Computed values

Compound, Space group, System, Functional, Remark, Result
Pt5Tl, Cmmm, -, PBEsol, -, lowest zone-center optical phonon frequency (negative if imaginary) 74.41 cm^-1
Ru5IrNi3, P31m, -, TASK, -, N(E) within ~0.2 eV of E_F 1.311 states/eV per atom
Zn7S2Se3Te2, R3m, -, r²SCAN, -, lowest zone-center optical phonon frequency (negative if imaginary) 28.19 cm^-1; direction-averaged lattice contribution to the thermal conductivity at room temperature 8.969 W/m·K; in-plane (⊥ c) lattice thermal conductivity at room temperature 9.790 W/m·K; isotropic average of the lattice thermal conductivity tensor at room temperature in the absence of isotopic disorder 9.277 W/m·K
Na2LaBiS4, P2/m, -, PBEsol, doubtful, electron effective mass 0.39 m0
CoPd5GeSi2, Amm2, -, r²SCAN, -, N(E) within ~0.2 eV of E_F 0.426 states/eV per atom
Ag2HgPbTe4, I-42m, -, HSEsol, -, computed electronic band gap 0.00 eV
Ir2InGa, P4/mmm, -, LDA, doubtful: it includes the strain energy of another functional's geometry, E_form -0.26 eV per atom
Gd2Ru3Pt, R-3m, -, HSE06, -, magnetic moment 2.26 Bohr magnetons per atom
NaLiH6PtO6, P3, -, optB86b-vdW, -, electron effective mass 1.32 m0
SrN3F, P21/m, -, vdW-DF-cx, -, electron effective mass 1.49 m0
ZnCdSn2P2As2, C2, -, PET-MAD-S 1.6+D3(BJ) (machine-learned potential), -, aggregate shear-wave velocity V_S 2.403 km/s; Debye temperature from elastic constants 273.1 K
WPt5, P-62m, +2% uniaxial strain parallel to [1-100], PBEsol, -, lowest zone-center optical phonon frequency (negative if imaginary) 76.25 cm^-1
Y2HfInN, P4/mmm, -, SevenNet-0 (machine-learned potential), -, Voigt–Reuss–Hill shear modulus 39.02 GPa; VRH Young's modulus 102.3 GPa; elastic stiffness coefficient c11 149.3 GPa; elastic stiffness coefficient c12 30.44 GPa; elastic stiffness coefficient c13 63.85 GPa; elastic stiffness coefficient c33 234.2 GPa
RhInSn, Ima2, -, MACE-MPA-0 (machine-learned potential), -, aggregate shear-wave velocity V_S 2.112 km/s; Debye temperature from elastic constants 258.5 K
SrMgZn2Ga2, P-3m1, -, r²SCAN, -, ρ(300 K) 19.7 μΩ-cm
Ti2SiAsTe2, P-4m2, -, rVV10, -, K_0 50 GPa